First-principles data

reaction Mo(N(CH3)2)4(g) + 8 O2(g) → Mo(s) + 8 CO2(g) + 12 H2(g) + 2 N2(g) by rev-vdW-DF2 (remark: this method missed its lab check, putting depositions too far uphill) => reaction energy from total electronic energies -28.77 eV, thermodynamic driving force as ΔG of reaction at 200 °C, each gas at 1 bar -38.43 eV, thermodynamic driving force as ΔG of reaction at 300 °C, each gas at 1 bar -39.98 eV, thermodynamic driving force as ΔG of reaction at 400 °C, each gas at 1 bar -41.57 eV
reaction Ru(acac)3(g) + 3/2 SiH4(g) → Ru(s) + 3/2 SiH3OC(CH3)(CHC(CH3)(O))(g) + 3 C2H4(g) + 3/2 CO2(g), acac: acetylacetonate by RPBE//rev-vdW-DF2 (remark: this method missed its lab check, putting depositions too far uphill) => reaction energy from total electronic energies -0.35 eV, thermodynamic driving force as ΔG of reaction at 200 °C, each gas at 1 bar -3.25 eV, thermodynamic driving force as ΔG of reaction at 300 °C, each gas at 1 bar -3.82 eV, thermodynamic driving force as ΔG of reaction at 400 °C, each gas at 1 bar -4.39 eV
the reaction Rh(C2H4)2Cp(g) + 9 O2(g) → Rh(s) + 9 CO2(g) + 13/2 H2(g) by RPBE//rev-vdW-DF2 (remark: this method missed its lab check, putting depositions too far uphill) => reaction energy from total electronic energies -35.68 eV, thermodynamic driving force as ΔG of reaction at 200 °C, each gas at 1 bar -39.35 eV, thermodynamic driving force as ΔG of reaction at 300 °C, each gas at 1 bar -39.93 eV, thermodynamic driving force as ΔG of reaction at 400 °C, each gas at 1 bar -40.54 eV